Computed values

TaTiNb2Zn12 (I4/mmm, no. 139); PBEsol; V/N: 14.5 Å^3/atom